DFT results

At the DFT (r2SCAN) level, Ni8Pd2Cu (P-1) shows a magnetisation of 0.60 T and a spin polarisation at Fermi level of -73 %.
At the DFT (r2SCAN) level, Ti4SnC2Te (P-6m2) shows an absorption of a small sphere in water (400 to 700 nm) of 15 μm²/μm³ and an absorption of a small sphere in water (700 to 1350 nm) of 6.2 μm²/μm³.
According to DFT (r2SCAN), Ba2InGa2 (C2/c) has a density of 5.47 g/cm³.
At the r2SCAN+SOC level, PbCdF4 (P4/mmm) shows a r2SCAN gap with the coupling of 3.48 eV.
According to r2SCAN+rVV10, CsRb2LuTe3 (C2/m) has a formation energy of -1.4 eV per atom.
According to DFT (r2SCAN), Y2Zr8O19 (P-4m2) has a distance to the next valence band of 0.54 eV.
At the DFT (r2SCAN) level, Mg3PtGa (P21/c) shows a states at Fermi level with spin-orbit coupling of 0.32 per eV per atom.
According to hybrid DFT (HSE06), Fr2Se2O5 (Cm) has a calculated least direct gap of 5.08 eV, a calculated band gap with spin-orbit coupling of 4.90 eV and a calculated least direct gap with spin-orbit coupling of 5.05 eV.
According to DFT (r2SCAN), Co2MnSn (P4/mmm) has a sizes of spin moments (with spin-orbit coupling, Co) of 1.03 μB, a sizes of spin moments (with spin-orbit coupling, Mn) of 3.43 μB and a net spin moment (with spin-orbit coupling) of 5.13 μB per formula unit.
At the r2SCAN+U level, LiPbVCl6 (P312) shows a mean Bader charge (Li) of 0.91 e, a mean Bader charge (Pb) of 1.39 e, a mean Bader charge (V) of 1.80 e and a mean Bader charge (Cl) of -0.68 e.
At the DFT (r2SCAN) level, BaIrGa3 (P-1) shows an electrons per atom (filled shells, Ba 5p) of 5.9, a band centre from the Fermi level (filled shells, Ba 5p) of -14.08 eV, an electrons per atom (filled shells, Ir 5d) of 8.1, a band centre from the Fermi level (filled shells, Ir 5d) of -3.18 eV, an electrons per atom (filled shells, Ga 4s) of 1.2 and a band centre from the Fermi level (filled shells, Ga 4s) of -6.56 eV.
At the r2SCAN+rVV10 level, K2CdNpSe4 (P2/m) shows an energy above hull of 23 meV/atom, a cohesive energy of 3.75 eV/atom and a density of 5.46 g/cm³.